When RaBe2AsP in Cmcm is calculated with r2SCAN+SOC (remark: doubtful: it includes the strain energy of another functional's geometry), the RaBe2P2–RaBe2As2 mixing energy (I4/mmm endmembers as reference) is 0.730 meV per atom.